Simulation summary

| compound | case | functional | remark | result |
|---|---|---|---|---|
| 180° domain wall on the (100) plane of Pca2_1 Hf$_{0.5}$Zr$_{0.5}$O$_{2}$ | with the tetragonal pattern reversed and the polar layers in register, cations ordered in planes that alternate along c, at -1% biaxial strain across the polar axis | HSE06 on r2SCAN+rVV10 geometries | not checked against measurements; the cell's two walls differ | DW energy 266 mJ/m²; collective domain-wall motion barrier (one step, O crossing the cation plane) 38.6 mJ/m² |
| the 180° domain wall on (10-10) in wurtzite ZnO | the zigzag inversion boundary IDB*, at +4% biaxial strain across the polar axis | HSE06 on r2SCAN+rVV10 geometries | not checked against measurements | DW energy 113 mJ/m²; Peierls energy barrier for one-step translation of the whole domain wall 126.2 mJ/m² |
| 180° domain wall on the (010) plane of Pca2_1 HfO$_{2}$ | +1% biaxial strain across the polar axis, wall with polar layers in register and the tetragonal pattern reversed (locally Pbca) | DFT (PBEsol) | not checked against measurements | DW energy -11.7 mJ/m²; collective domain-wall motion barrier (one step, O crossing the cation plane) 238.0 mJ/m²; ΔP$_{wall}$, oxygen crossing the cation plane 137.5 μC/cm² |
| 180° DW on (10$\bar{1}$0) in wurtzite-type AlN | zigzag-type domain wall, IDB* configuration, strained biaxially by +4% transverse to the polar axis | HSE06 on r2SCAN+rVV10 geometries | not checked against measurements | DW energy 202 mJ/m²; Peierls energy barrier for one-step translation of the whole domain wall 336.9 mJ/m² |
| 180° domain wall on the (010) plane of Pca2_1 Hf$_{0.250}$Zr$_{0.750}$O$_{2}$ | no phase flip of the tetragonal pattern, polar layers coincident across the wall, a single random decoration of 216 lattice sites | HSE06 on r2SCAN+rVV10 geometries | not checked against measurements | DW energy 278 mJ/m²; mean barrier for the wall to move one step, held flat (with oxygen staying in its cation tetrahedron) 28 mJ/m² |
| 180° DW on (21$\bar{3}$0) in wurtzite-type Zn$_{0.583}$Mg$_{0.417}$O | IDB*, kink density 1 per 2.5 cells, wall displacement via kink migration, single random-alloy realization, 216 sites | PBEsol on r2SCAN+rVV10 geometries | not checked against measurements | DW energy 168 mJ/m² |
| 180° domain wall on the (010) plane of Pca2_1 Hf$_{0.875}$Ti$_{0.125}$O$_{2}$ | tetragonal order parameter reversed, polar layers in phase, local symmetry Pbca, one randomly generated arrangement with 168 sites | r2SCAN on r2SCAN+rVV10 geometries | not checked against measurements | DW energy -9 mJ/m²; mean barrier for the wall to move one step, held flat (with oxygen crossing the cation plane) 230 mJ/m² |
| the 180° domain wall on (010) in polar orthorhombic (Pca21) Hf0.982Si0.018O2 | with the tetragonal pattern reversed and the polar layers in register, which is locally Pbca, one random arrangement of 168 sites | r2SCAN+rVV10 | not checked against measurements | DW energy -37 mJ/m²; mean barrier for the wall to move one step, held flat (with oxygen staying in its cation tetrahedron) 544 mJ/m² |
| the 180° domain wall on (21-30) in wurtzite GaN | an IDB* with a kink every 2½ cells, whose step moves those kinks, at -3% biaxial strain across the polar axis | DFT (r2SCAN) | not checked against measurements | DW energy 435.2 mJ/m²; Peierls energy barrier for one-step translation of the whole domain wall 266.7 mJ/m²; ΔP across the domain wall 292.7 μC/cm² |
| 180° DW on (10$\bar{1}$0) in wurtzite-type Zn$_{0.750}$Be$_{0.250}$O | zigzag inversion domain wall IDB*, one random distribution of the alloying elements, 216 sites in the model | HSE06 on r2SCAN+rVV10 geometries | not checked against measurements | DW energy 135 mJ/m²; mean energy barrier for one-step propagation of a planar domain wall 259 mJ/m² |
| the 180° domain wall on (11-20) in wurtzite CuI | the armchair inversion boundary, at +3% biaxial strain across the polar axis | r2SCAN+rVV10 | not checked against measurements | DW energy 37.9 mJ/m²; Peierls energy barrier for one-step translation of the whole domain wall 61.2 mJ/m²; depinning field for rigid motion of the whole domain wall at 0 K 22 MV/cm; ΔP across the domain wall 49.4 μC/cm² |
| the 180° domain wall on (110) in polar orthorhombic (Pca21) ZrO2 | with the tetragonal pattern kept and the polar layers in register | HSE06 on r2SCAN+rVV10 geometries | not checked against measurements | DW energy 254.5 mJ/m²; collective domain-wall motion barrier (one step, O crossing the cation plane) 666.7 mJ/m² |